Calculated properties

Task: estimate the HSE06 result for TiSi2C3 (P3m1, #156).
Answer: calculated smallest direct gap 1.851 eV

Task: estimate the HSE06 result for Ge2BiGaSe5 (Cm).
Answer: calculated smallest direct gap 1.369 eV and hole mass (harmonic mean over directions) 0.509 m_e

Task: estimate the vdW-DF-C09 result for tetragonal CHN (at 3 gigapascals).
Answer: calculated smallest direct gap 5.170 eV

Task: estimate the HSE06 result for ordered Sc0.25Al0.75N (P3m1, #156).
Answer: calculated smallest direct gap 4.336 eV

Task: estimate the HSE06 result for GeSb4STe6 (P-3m1, #164).
Answer: calculated smallest direct gap 0.486 eV

Task: estimate the MVS result for PbCdSSe (P3m1, #156).
Answer: calculated smallest direct gap 2.100 eV

Q: What does DSH+SOC give for ordered PbS0.4Se0.6 (I4/mmm, #139) (ε_biax = +3% in the (001) plane, all other strains zero)?
A: The calculated smallest direct gap is 0.378 eV.

Q: What does PBEsol0 give for Cs2MgC2O6 (R-3m, #166) (remark: doubtful: it relaxed to a cell whose proportions differ from the given one's by over 8%)?
A: The calculated smallest direct gap is 6.345 eV.

Task: estimate the vdW-DF result for LiScPtSn (F-43m, #216) (+2% (001) biaxial strain).
Answer: calculated smallest direct gap 1.302 eV

Task: estimate the DD-r2SCANH result for Cs2LiAlCl6 (Fm-3m, #225) (+1.5% (111) biaxial strain).
Answer: calculated smallest direct gap 7.287 eV

Q: What does optB88-vdW give for Sn3MgO4 (Amm2, #38) (+4.5% shear, axes [010] and [100])?
A: The calculated smallest direct gap is 2.143 eV.

Q: What does evGW@r2SCAN give for ordered Mg0.25Zn0.75Se (Pm, #6)?
A: The calculated smallest direct gap is 3.320 eV.